Calculated properties

formula	symmetry	system	theory	result
HfZrO4	Pc	Sc on Hf's site next to Sc on Hf's site, an ordered alloy	HSE06	binding energy of the complex (EF = Ev + Eg/2, positive = bound) -0.15 eV; binding energy of the complex (n-type limit, EF = Ec, positive = bound) -0.15 eV; binding energy of the complex (neutral defects, positive = bound) 1.09 eV
HgCuSCl	Pmma, orthorhombic	V_{Cl}, Wyckoff 2e, x = 0.25, y = 0, z = 0.06	HSE06	(+1/−1) thermodynamic transition level above the valence band edge 1.16 eV; (+1/−1) thermodynamic transition level below the conduction band edge 0.89 eV
(102)-oriented InCoSc2 surface	P4/mmm, tetragonal	Sc termination above CoIn	r2SCAN	directionally averaged tensile surface stress 2.2 N/m
(010)-oriented β-copper(II) orthovanadate surface	-	O (out of CuO) termination above Cu (out of CuO), O, V, CuO4, V, O and CuO	r2SCAN	local magnetic moment of the topmost Cu atoms 0.55 μ_B